the gas-phase dissociative electron attachment e⁻ + nBuNH2 → nBu + NH2⁻, parent molecule: butylamine; CCSD(T)//ωB97X-D3(BJ) (remark: not checked against measurements); thermochemical threshold energy at 0 K 2.86 eV